Crystal; System; Functional; Remark; Result
clean (110) surface of tungsten; reaction benzotriazole → C6H4N3* + H* (by C-H scission), 1.13 nm² supercell; r2SCAN+rVV10; this method missed its lab check on barriers; "activation barrier from the adsorbed state 0.69 eV; ETS relative to the separated reactants -3.60 eV"
Si(111) covered by 1 ML Br (one per top Si atom); etch step (*Si)3SiBr + Br(g) → (*Si)2SiBr2 + *Si• (Br• breaking the Si-Si back bond), 1.15 nm² surface cell; r2SCAN+rVV10; "this method missed its lab check on barriers; a higher saddle may lie on the way; a lower path may exist; its electronic state is in doubt; semilocal DFT tends to lower or remove radicals' barriers; the saddle covers only part of the step"; activation energy from the adsorbed state 2.60 eV
GaN(0001), with three Cl for every four top Ga atoms; etch step *GaCl + *N + HF(g) + HF(g) → *GaCl-F + *N-H + HF(g) (HF splitting its H-F bond over GaCl and N, with a second HF as the proton's relay), site with one N atom initially bonded to four Ga atoms (1.93, 1.94, 1.95, 1.98 Å), 1.05 nm² surface cell; ωB97M-V//r2SCAN+rVV10; "not checked against measurements; a higher saddle may lie on the way; other bonds change too; the polar slab has an unscreened field; the saddle covers only a later part of the step"; "activation energy from the adsorbed state 1.89 eV; transition state energy with respect to the separated reactants 0.92 eV; overall barrier including desorption (largest rise from any state to a later one) 1.89 eV"
Ge(100)-2×1 with the dangling bond of every dimer atom saturated by one H; etch step (*Ge)2(*GeH)GeF + H2O(g) → (*Ge)2GeF(OH) + *GeH2 (H2O breaking the Ge-Ge dimer bond), 1.28 nm² surface cell; RPBE//r2SCAN+rVV10; r2SCAN+rVV10 missed its lab check on barriers; "activation energy from the adsorbed state 1.13 eV; TS energy relative to isolated reactants 1.11 eV; backward barrier 0.84 eV"